Computed values

## NbVN2 in Fdd2
PBEsol results
electronic density of states near the Fermi level (within about 0.4 eV): 0.219 states/eV per atom
energy relative to the Imm2 ordering: 7.219 meV atom⁻¹

## MnNi2 in C2/m, +0.75% uniaxial strain along [010]
r²SCAN results
longest Mn bond length in the first coordination shell: 2.549 Å

## TlAs2 in P6/mmm
MACE-MPA-0 (machine-learned potential) results
remark: without LO-TO splitting
maximum zone-center phonon frequency (no LO-TO splitting): 83 cm⁻¹

## La2TaNbO8 in C2, -1.6% biaxial strain in the (100) plane
HSE06 results
unit cell dimension a: 7.219 Å
b: 11.30 Å
c-axis lattice parameter: 5.078 Å
D_calc: 6.970 g/cc
average nearest-neighbor distance ⟨dNN⟩: 1.974 Å
shortest O–X distance (X in the first shell): 1.839 Å

## Ni5GeSi in P4/mmm, +2% biaxial strain in the (110) plane
r²SCAN results
electronic density of states near the Fermi level (within about 0.2 eV): 0.272 states/eV per atom
strain energy Es: 9.367 meV atom⁻¹
mean in-plane normal stress in the tension-positive convention: 6.448 GPa

## AlGaN2 in P3m1
HSE06 results
unit cell dimension a: 3.131 Å
c-axis lattice parameter: 15.35 Å
D_calc: 4.769 g/cc
average nearest-neighbor distance ⟨dNN⟩: 1.905 Å
shortest Ga–X distance (X in the first shell): 1.926 Å
longest Ga bond length in the first coordination shell: 1.956 Å

## methane (CH4) in I-43m
LDA results
remark: doubtful: the pseudopotential, basis or grid may have caused an error
harmonic mean of the directional hole effective masses: 1.409 mₑ

## HgTeSe2 in C2/m
rev-vdW-DF2 results
average volume per atom: 27.5 Å³/atom

## Pb3Sn3S4Se2 in C2/m
HSE06 results
remark: doubtful: it includes the strain energy of another functional's geometry
ΔHf: -0.45 eV per atom

## BaPtIrGa2 in I-4m2
HSE06 results
electronic density of states near the Fermi level (within about 0.2 eV): 0.309 states/eV per atom

## CrMoN2 in P4/mmm, at 3 GPa
HSE06 results
remark: doubtful
theoretical band gap: 0.00 eV

## Co2Pt2Ni3Al7 in P4/mmm, -2% biaxial strain in the (001) plane
HSE06 results
theoretical band gap: 0.00 eV

## C8H8N2O2 in C2/c, at 1.5 GPa
r2SCAN+D4 results
CBM effective mass: 1.72 mₑ

## La10Ag8LiZn in I4/mmm
r²SCAN results
D_calc: 6.955 g/cc
average nearest-neighbor distance ⟨dNN⟩: 3.293 Å
unit cell dimension a: 5.396 Å
c-axis lattice parameter: 38.12 Å
average Li-site bond length (8 nearest neighbors): 3.306 Å

## manganese germanium nitride (MnGeN2) in P63/mmc
MS2 results
net spin moment: 0.68 μ_B/atom

## Ge3Sn in Fm-3m
r²SCAN results
average volume per atom: 20.7 Å³/atom

## CdSnO2 in Pmm2, at 8 GPa
HISS results
theoretical smallest direct gap: 1.684 eV
harmonic mean of the directional hole effective masses: 0.505 mₑ

## C20H20F6O4PS12 in P-1
optB86b-vdW results
electronic density of states near the Fermi level (within about 0.4 eV): 0.068 states/eV per atom

## C18H16Cl2N4O2Te2 in P-1
PBE0 results
theoretical band gap: 3.07 eV

## NbRuMo6 in P4/mmm
r²SCAN results
electronic density of states near the Fermi level (within about 0.2 eV): 0.832 states/eV per atom

## NbMo2Se4Te2 in P-6m2
SCAN+rVV10 results
ΔHf: -0.56 eV per atom

## Mn3FeZn2Al2 in Fmmm
r²SCAN results
electronic density of states near the Fermi level (within about 0.2 eV): 0.435 states/eV per atom
spin polarization near the Fermi level: -34.30 %
modulus of rigidity (Hill average): 74.64 GPa
Young's modulus (Voigt–Reuss–Hill average): 184.9 GPa
largest atomic spin magnetic moment: 3.275 Bohr magnetons
Hill-averaged Poisson ratio: 0.239

## KCuC2 in P4/mmm
r²SCAN results
CBM effective mass: 0.53 mₑ

## Li7VO6 in R3
r²SCAN results
average volume per atom: 8.5 Å³/atom